Calculations on the (1 1 0) facet of CoIrGe2 in #123 (4.1 Å thick film) with vdW-DF2 yield a WF of 5.13 eV. Calculations on the (10-10) surface of Mg3Pt2PdGa3 in P-62m (6.0 Å film) with HSEsol (remark: doubtful) yield a WF of 3.91 eV. Calculations on the (100) surface of MgTiIrPt in I-4m2 (8.3 Å film) with HSE06 hybrid DFT yield a WF of 4.49 eV. Calculations on the (110) surface of IrRh in Pmmn (6.6 Å film) with HSE06 hybrid DFT yield a WF of 5.15 eV. Calculations on the (11-20) facet of AlZn2PtY4 in #166 (12.4 Å thick film) with DFT (PBEsol) yield a WF of 3.59 eV. Calculations on substitutional vanadium on the Hf site (next to 2 S and 4 Se) in a sheet of Zr3Hf2S7Se3 (1 of 4 replaced) with DFT (PBEsol) (remark: doubtful: the cell isn't fully relaxed) yield a WF of 5.68 eV. With r²SCAN+rVV10, we obtain for the (1 0 0) facet of Ni5Co4 in #139 (3.7 Å thick film) a WF of 4.33 eV. Calculations on the (1 1 0) facet of Ti4CO in #109 (9.9 Å thick film) with DFT-LDA yield a WF of 2.71 eV. Calculations on the (10-10) facet of InTi2N in #194 (10.6 Å thick film) with HISS yield a WF of 3.65 eV. With r2SCAN meta-GGA, we obtain for a (101) thin film of Pt2Hf (thickness ≈ 13 Å, indexed as {301} in the underlying tetragonal cell, Cu substituted for the outermost Pt) a WF of 4.28 eV. Calculations on the (0 0 1) facet of CuPt3Mn in #63 (7.7 Å thick film) with r2SCAN meta-GGA (remark: not the ground state) yield a WF of 4.95 eV. With vdW-DF3-opt1, we obtain for the (010) surface of La5PAs4 in Immm (12.2 Å film) a WF of 3.86 eV. With DFT-LDA, we obtain for the (1 1 0) facet of PtRh2Ru in #99 (7.6 Å thick film) a WF of 5.34 eV. Calculations on the (0 0 1) facet of Rh3Sr2Sb4 in #69 (6.6 Å thick film) with HSEsol yield a WF of 3.78 eV. With DFT (PBEsol), we obtain for the (1 0 0) facet of Al2Pt2Ba in #129 (8.9 Å thick film) a WF of 3.40 eV. Calculations on a (100) thin film of Ga3Pt2Mg4 (thickness ≈ 14 Å, indices referred to the ordered cell) with SCAN+rVV10 yield a WF of 3.24 eV. With WC, we obtain for the (0 0 1) facet of Fe4Mo in #139 (14.5 Å thick film) a WF of 3.55 eV. With DFT-LDA, we obtain for the (0 0 1) facet of Cu2Co in #139 (5.5 Å thick film) a WF of 5.08 eV. Calculations on the (0 1 0) facet of CoNb5 in #65 (13.3 Å thick film) with MGGAC yield a WF of 4.68 eV. Calculations on a (110) thin film of NbTi (approximately 10 Å thick, with Ga on the outermost Nb sites) with r2SCAN meta-GGA yield a WF of 4.06 eV. Calculations on the (1 0 0) facet of Al2Fe3B2 in #65 (5.8 Å thick film) with r2SCAN meta-GGA (remark: doubtful: the cells may differ in a second way, such as a distortion that only some of them made, so their differences needn't come from the stated change) yield a WF of 4.20 eV. With rev-vdW-DF2, we obtain for the (0 0 1) facet of GaPd8Te2 in #2 (12.7 Å thick film) (remark: doubtful: the cells may differ in a second way, such as a distortion that only some of them made, so their differences needn't come from the stated change) a WF of 4.67 eV. Calculations on the (1 1 0) facet of Mg2CaBa3 in #123 (9.0 Å thick film) with r2SCAN meta-GGA yield a WF of 2.50 eV. Calculations on the (1 0 0) facet of RuLaGe3 in #107 (6.6 Å thick film) with HSE06 hybrid DFT yield a WF of 4.02 eV. Calculations on the (110) surface of FeCoNi3 in I4mm (3.5 Å film) with DFT (PBEsol) yield a WF of 4.90 eV. Calculations on a (001) thin film of TaHfSi (thickness ≈ 7 Å, indices referred to the ordered cell) with DFT (PBEsol) yield a WF of 3.38 eV. With r2SCAN meta-GGA, we obtain for the (1 0 0) facet of InNi2Pu2 in #127 (10.6 Å thick film) (remark: not the ground state) a WF of 3.01 eV. Calculations on the (100) surface of LaZn3Al in I4mm (6.5 Å film) with vdW-DF-cx yield a WF of 3.08 eV. Calculations on the (0 0 1) facet of PdHfSi in #62 (15.1 Å thick film) with r2SCAN meta-GGA yield a WF of 3.81 eV. Calculations on the (1 0 0) facet of Cu3Ag2Co2 in #12 (8.5 Å thick film) with optPBE-vdW yield a WF of 4.49 eV. With vdW-DF-cx, we obtain for the (1 1 0) facet of ZnCo2Si in #225 (5.9 Å thick film) a WF of 4.80 eV. With BEEF-vdW, we obtain for I substituting for Se (site 4 of 4) in a sheet of Ge6SnSe8 (1 in 16) (remark: doubtful) a WF of 4.90 eV.